First-principles data

According to r²SCAN+rVV10, a bilayer of α-In2Se3-type Ga2Se3 (fourfold side down) with its upper layer shifted 1/6 of the cell's long diagonal from AbBcA AbBcA stacking (sites lettered from the bottom, anions in capitals, AbBcA BcCaB is at 1/3) (remark: not checked against measurements) has an energy relative to AbBcA BcCaB stacking of 42.12 meV per unit cell, a van der Waals gap (distance between facing atomic planes) of 3.499 Å and a dipole potential step (upper vacuum relative to lower vacuum) of -2423.2 mV.
According to rev-vdW-DF2, a bilayer of α-In2Se3 (fourfold side down) in AbBcA AbBcA stacking (sites lettered from the bottom, anions in capitals) (remark: not checked against measurements; rough, as the gap is nearly or fully closed; a layer's own planes slip at some shifts, so it may keep its form only by symmetry; sensitive to the choice of valence shells) has an energy relative to AbBcA BcCaB stacking of 108.68 meV per unit cell and a van der Waals gap (distance between facing atomic planes) of 3.782 Å.
At the LDA level, a bilayer of α-In2Se3-type In2S3 (fourfold side down) in AbBcA AbBcA stacking (sites lettered from the bottom, anions in capitals) (remark: not checked against measurements; rough, as the gap is nearly or fully closed; a layer's own planes slip at some shifts, so it may keep its form only by symmetry) shows an energy relative to AbBcA BcCaB stacking of 82.56 meV per unit cell, a van der Waals gap (distance between facing atomic planes) of 3.640 Å and a dipole potential step (upper vacuum relative to lower vacuum) of -2658.2 mV.